A Si_{i} center in ordered CdTe0.2Se0.8 [P3m1] was studied in r2SCAN+rVV10, where its volume that one added Si atom takes up equals 5.6 Å³ and its change of the cell's net moment with one Si atom added equals 0.00 μB.
Within r2SCAN meta-GGA, a Si_{i} center in Zr4SiC3 [P63/mmc] is found to have a volume that one added Si atom takes up of 6.6 Å³ and a change of the cell's net moment with one Si atom added of 0.00 μB.